DFT results

Q: What does r²SCAN give for Li2ZnGeSe4 [Pc]?
A: The stiffness coefficient c11 is 72.0 GPa, the stiffness coefficient c12 is 21.0 GPa, the stiffness coefficient c13 is 22.3 GPa, the stiffness coefficient c22 is 64.2 GPa, the stiffness coefficient c23 is 30.3 GPa and the stiffness coefficient c33 is 53.6 GPa.

Q: What does r²SCAN give for Zr2TiNi3PdAs4 [#6]?
A: The stiffness coefficient c46 is -2.3 GPa.

Task: estimate the r²SCAN result for BiCu2F6 [C2/m].
Answer: stiffness coefficient c44 23.2 GPa, stiffness coefficient c55 22.4 GPa, stiffness coefficient c66 2.2 GPa, stiffness coefficient c15 1.0 GPa, stiffness coefficient c25 9.5 GPa and stiffness coefficient c35 1.5 GPa

Q: What does r²SCAN give for WPt3Cu2 [#123]?
A: The stiffness coefficient c11 is 396 GPa, the stiffness coefficient c12 is 138 GPa, the stiffness coefficient c13 is 197 GPa, the stiffness coefficient c33 is 279 GPa, the stiffness coefficient c44 is 124 GPa and the stiffness coefficient c66 is 82.0 GPa.